DFT results

According to DFT (r2SCAN), ruthenium substituting for silicon at the Σ5 (310)[001] symmetric tilt grain boundary in fluorite NiSi₂ (optimal segregation site, A = 0.92 nm² per solute atom) has a closest Ru-Si separation at the solute atom of 2.32 Å, a closest Ru-Ni separation at the solute atom of 2.41 Å, a net Bader charge of the Ru solute of -1.19 e and a Voronoi cell volume of the Ru solute of 15.5 Å3.